[r2SCAN-L] Ag1 O6 Sr2 W1 [C2/m]: density of states within about 0.4 eV of the Fermi level = 0.230 states/eV per atom
[rev-vdW-DF2] Ir2 La5 Sb1 [Fmmm], neutral lanthanum vacancy (3-fold site), 32-atom supercell: density of states within about 0.4 eV of the Fermi level = 0.901 states/eV per atom